First-principles data

alpha2-GaTi$_3$, (0001) biaxial strain, ε = +0.75% / PET-OMat-S (machine-learned potential) (remark: without LO-TO splitting) / maximum zone-center phonon frequency (no LO-TO splitting): 268 cm-1
TaC (space group P3m1) / GGA-PBEsol / cell parameter a: 3.399 Å / length of lattice vector c: 27.42 Å / calculated density: 11.68 g cm⁻³ / average nearest-neighbor distance ⟨d$_{NN}$⟩: 2.067 Å / min. NN distance for Ta: 2.053 Å [measured: TaC (NaCl type, Fm-3m): density = 14.5 g/cm³ (X-ray density)]
GaB$_3$P$_4$ (space group #215) / rSCAN / ΔH$_f$: -0.3 eV per atom
MnCoB$_3$ (manganese cobalt boride) (space group #63) / GGA-PBE / maximum spin magnetic moment on a single atom: 1.750 Bohr magnetons
ZrMoC$_2$ (zirconium molybdenum carbide) (space group #123) / MACE-MPA-0 (machine-learned potential) / ΔH$_f$: -0.3 eV per atom
W$_3$Mo$_2$Si$_{10}$ (tungsten molybdenum silicide) (space group #12), [001] axis strained uniaxially by -0.5% / GGA-PBEsol / calculated energy band gap: 0.0 eV
Cd$_4$S$_3$Se (space group #215) / HSE06@PBE / calculated energy band gap: 1.7 eV
BeCd$_3$S$_2$Se$_2$ (space group #35) / GGA-PBEsol / Θ$_D$ (elastic): 245.8 K